DFT results

formula & case & functional & remark & impurity-induced excess boundary resistance (resistance × area) [fΩ m²] & specific resistance [fΩ m²] & mean electron reflection probability [%] & areal Landauer conductance [×10¹⁵ S/m²] \\
\hline
B-doped Σ3 (110) twist grain boundary of bcc W & interstitial solute, N/A = 2.35 nm⁻² & PBEsol + Landauer transport & the same calculation in r2SCAN missed its lab check on pure metals' clean boundaries; the functionals differ widely on the added resistance; may not be converged & -0.090 & 1.26 & 52.8 & 0.4184 \\
Ni impurity at the fcc Rh Σ9 (114)[1$\bar{1}$0] symmetric tilt GB & occupying Rh lattice sites, 0.82 solutes per nm² & LDA + Landauer transport & the same calculation in r2SCAN missed its lab check on pure metals' clean boundaries; what a magnetic solute adds depends strongly on the functional; the functionals differ on the solute's moment; may not be converged; its magnetic state is unsure & 0 & 0.417 & 49.6 & 1.189 \\
Co segregated at the fcc Ir Σ5 (310)[001] symmetric tilt GB & occupying Ir lattice sites, 1.07 solutes per nm² & r2SCAN + Landauer transport & this method missed its lab check on pure metals' clean boundaries; the solute hardly binds there; the solute's site lies off the boundary plane; what a magnetic solute adds depends strongly on the functional; the functionals differ on the solute's moment; may not be converged & 0.018 & 0.807 & 62.3 & 0.7713 \\
Sc impurity in a Σ13 [001](510) symmetric tilt boundary of BCC Mo & occupying Mo lattice sites, 1.32 solutes per nm² & LAK + Landauer transport & the same calculation in r2SCAN missed its lab check on pure metals' clean boundaries; may not be converged & 0.163 & 0.788 & 48.4 & 0.6147 \\
CsCl-type RuAl Σ3 (111)[1$\bar{1}$0] symmetric tilt boundary with Ti replacing Al & solute coverage of 1.62 nm⁻² & r2SCAN + Landauer transport & this method missed its lab check on pure metals' clean boundaries; the solute hardly binds there; the solute's site lies off the boundary plane; may not be converged & 0.010 & 1.52 & 67.8 & 0.4472 \\
Σ9 (221)[1$\bar{1}$0] symmetric tilt grain boundary in fluorite CoSi$_2$ with Al at the Co site & solute coverage of 2.36 nm⁻² & LAK + Landauer transport & the same calculation in r2SCAN missed its lab check on pure metals' clean boundaries; may not be converged & -0.030 & 2.03 & 62.1 & 0.3060 \\
Mo substituting for Al at the Σ3 (111)[1-10] symmetric tilt grain boundary in CsCl-type NiAl & 1.76 solute atoms per nm² & PBEsol + Landauer transport & the same calculation in r2SCAN missed its lab check on pure metals' clean boundaries; may not be converged & 0.629 & 1.31 & 58.6 & 0.4483 \\
Ta solute at the Σ13(320)[001] symmetric tilt grain boundary of fcc Cu & occupying Cu lattice sites, 1.45 solutes per nm² & LAK + Landauer transport & the same calculation in r2SCAN missed its lab check on pure metals' clean boundaries; may not be converged & 0.294 & 0.414 & 32.5 & 0.7848 \\